First-principles data

bare monoclinic-phase HfO₂ (001) substrate, intact adsorbed HCOOH, coverage = 0.95/nm2 | r2SCAN on r2SCAN+rVV10 geometries (remark: the surface is metastable, as it has a lower form; at best metastable, as a reacted form is lower; a bond of the surface opens) | vacuum-level shift upon adsorption (vs. the adsorbate-free surface): -0.10 eV
hydroxylated alpha-phase Al₂O₃ (0001) with 15.3 × 10¹⁴ bridging OH groups per cm², intact adsorbed Nb(OEt)5, coverage = 0.73/nm2 | r2SCAN on r2SCAN+rVV10 geometries | vacuum-level shift upon adsorption (vs. the adsorbate-free surface): -0.08 eV